Calculated properties

tetragonal strontium titanate, Pd substituting for Ti, charge -1, spin 1/2, about C1 symmetry, nucleus: Ti with 6 O at 1.80 to 2.06 Å, 3.91 Å from the atom with the most spin
functional: hybrid DFT (HSE06)
remark: hardly checked against measurements for such a metal; some of the distortion may be the host's own
principal titanium-47 hyperfine parameter closest to zero: -8.08 MHz
principal value of A(⁴⁷Ti) with the second-largest magnitude: -8.44 MHz
⁴⁷Ti hyperfine matrix eigenvalue with the largest absolute value: -12.8 MHz
core contribution to A<sub>iso</sub>(⁴⁷Ti): 1.89 MHz